DFT results

With HSEsol, we obtain for a Ni6 Se1 Sn1 Te1(100) slab (space group I4mm) (3.7 Å film) a work function of 4.6 eV. With DFT (r2SCAN), we obtain for the (100) surface of ScAuAg (space group P4/nmm) (7.0 Å film) a work function of 3.7 eV. Calculations on a Ta1 Ti1(001) slab (space group P4/nmm) (19.3 Å film) with hybrid DFT (HSE06) yield a work function of 3.3 eV. Calculations on a Cu2 O3 Zn1(100) slab (space group Pmmn) (5.9 Å film) with DFT (r2SCAN) yield a work function of 4.6 eV. Calculations on the (100) surface of ScAu3 (space group Pmmn) (7.2 Å film) with DFT (LDA) yield a work function of 4.8 eV. With DFT (r2SCAN), we obtain for an As2 Cu1 Zr6(10-10) slab (space group P-62m) (19.2 Å film) a work function of 3.7 eV. With hybrid DFT (HSE06), we obtain for a Bi1 Ge2 Hf1 O8(100) slab (space group I-4m2) (10.2 Å film) a work function of 7.2 eV. Calculations on the (100) surface of SmScSi (space group I4/mmm) (8.5 Å film) with DFT (PBEsol) yield a work function of 2.9 eV. Calculations on an Au2 Sb1 Sr2(100) slab (space group Immm) (11.4 Å film) with DFT (PBEsol) yield a work function of 3.2 eV. Calculations on a V-phase Sc2AlSi2(100) slab (9.8 Å film) with hybrid DFT (HSE06) yield a work function of 3.5 eV. With hybrid DFT (HSE06), we obtain for a C1 Cr1 Mo1 N1(11-20) slab (space group P3m1) (7.0 Å film) a work function of 4.0 eV. With DFT (PBEsol), we obtain for the (11-20) surface of RuNi (space group P3m1) (5.2 Å film) a work function of 4.6 eV. With EV93, we obtain for an Au1 Co2 Cu1 Sn4(11-20) slab (space group P-3m1) (10.1 Å film) a work function of 4.0 eV. With HSEsol, we obtain for a (110) slab of Al1 Co2 Ru1 (about 8 Å thick) (remark: doubtful) a work function of 5.0 eV. Calculations on a Bi1 Ca1(110) slab (space group P4/mmm) (5.2 Å film) with DFT (PBEsol) yield a work function of 3.6 eV. Calculations on the (110) surface of HfAuCuIn (space group F-43m) (4.6 Å film) with DFT (PBEsol) yield a work function of 4.3 eV.